zinc-blende GaAs (space group F-43m), Si on Ga's site next to interstitial H, charge +1, spin 1/2, about C3v symmetry, nucleus: As with 4 Ga at 2.43 to 2.46 Å, 3.66 Å from the atom with the most spin, mean of 3 alike; DD-PBE0 on HSE06 geometries (remark: this charge is never the stable one); quadrupole coupling eQVzz/h of ⁷⁵As: -6.59 MHz; net spin on the atom (in its Voronoi cell): 0.022 electrons